First-principles data

electron attachment to an isolated IrH(PF₃)₃ molecule with dissociation into neutral IrH(PF₃)₂ and the PF₃⁻ anion | B2GP-PLYP-D3(BJ)//ωB97X-D3(BJ) (remark: not checked against measurements) | thermochemical threshold Eth(0 K) 2.65 eV
gas-phase negative ion formation via e⁻ + OsO₂Cl₂ → OsO₂Cl⁻ + Cl | CCSD(T)//ωB97X-D3(BJ) (remark: not checked against measurements; some of this molecule's thresholds have a large triples correction) | thermochemical threshold Eth(0 K) -0.36 eV
the gas-phase dissociative electron attachment e⁻ + Hf(MeCp)2Me(OMe) → Hf(MeCp)2Me + OCH3⁻ | r2SCAN-D4//ωB97X-D3(BJ) (remark: not checked against measurements) | thermochemical threshold Eth(0 K) 3.04 eV
gas-phase ion-pair formation e⁻ + n-Si4H10 → SiH3SiHSiH2SiH3⁺ + H⁻ + e⁻, parent molecule: tetrasilane | r2SCAN-D4//ωB97X-D3(BJ) (remark: not checked against measurements) | thermochemical threshold Eth(0 K) 9.54 eV
reaction BHFCl(g) + e⁻ → BHF⁺(g) + Cl(g) + 2e⁻ | B2GP-PLYP-D3(BJ)//ωB97X-D3(BJ) (remark: not checked against measurements) | thermochemical threshold Eth(0 K) 13.16 eV
H⁺ fragment ion production via e⁻ + As₂H₄ → AsH₂AsH + H⁺ + 2e⁻ in the gas phase, parent molecule: diarsane | CCSD(T)//ωB97X-D3(BJ) | thermochemical threshold Eth(0 K) 16.65 eV
gas-phase ion-pair formation e⁻ + TiMeF3 → TiMeF2⁺ + F⁻ + e⁻ | ωB97M-V//ωB97X-D3(BJ) (remark: not checked against measurements) | thermochemical threshold Eth(0 K) 10.99 eV
gas-phase dissociative electron attachment e⁻ + CuCp(py) → CuCp⁻ + pyridine, py: pyridine | r2SCAN-D4//ωB97X-D3(BJ) (remark: not checked against measurements; a structure keeps a stray imaginary mode) | thermochemical threshold Eth(0 K) 0.90 eV
gas-phase dissociative ionization e⁻ + SiCp → Si⁺ + Cp + 2 e⁻ | PBE0-D3(BJ)//ωB97X-D3(BJ) (remark: not checked against measurements) | thermochemical threshold Eth(0 K) 11.35 eV
gas-phase dissociative ionization e⁻ + GaMe2Ph → GaMe2⁺ + Ph + 2 e⁻ | ωB97M-V//ωB97X-D3(BJ) (remark: not checked against measurements) | thermochemical threshold Eth(0 K) 9.63 eV
gas-phase dissociative electron attachment e⁻ + ZnMe(CH2SiMe3) → ZnMe + CH2SiMe3⁻ | r2SCAN-D4//ωB97X-D3(BJ) (remark: not checked against measurements) | thermochemical threshold Eth(0 K) 2.30 eV
gas-phase dissociative ionization e⁻ + SnH3Et → SnH3 + C2H5⁺ + 2 e⁻ | r2SCAN-D4//ωB97X-D3(BJ) (remark: not checked against measurements) | thermochemical threshold Eth(0 K) 10.73 eV
dissociative electron capture by gaseous HfCl₂Br₂ to give HfClBr₂ + Cl⁻ | B2GP-PLYP-D3(BJ)//ωB97X-D3(BJ) (remark: not checked against measurements) | thermochemical threshold Eth(0 K) 1.75 eV
gas-phase negative ion formation via e⁻ + CoF₂ → CoF⁻ + F | PBE0-D3(BJ)//ωB97X-D3(BJ) (remark: not checked against measurements) | thermochemical threshold Eth(0 K) 3.81 eV
the gas-phase dissociative electron attachment e⁻ + CO(OH)2 → C(OH)2⁻ (as loosely held pieces) + O, parent molecule: carbonic acid | CCSD(T)//ωB97X-D3(BJ) (remark: not checked against measurements) | thermochemical threshold Eth(0 K) 5.14 eV
reaction CBr₂I(g) + e⁻ → CBrI⁺(g) + Br(g) + 2e⁻ | B2GP-PLYP-D3(BJ)//ωB97X-D3(BJ) (remark: not checked against measurements) | thermochemical threshold Eth(0 K) 10.75 eV